When the (0001) surface of MgBe₈C₃N₂ [P3̄m1, no. 164] is calculated with r2SCAN meta-GGA, the surface energy per unit area is 1.5 J/m2.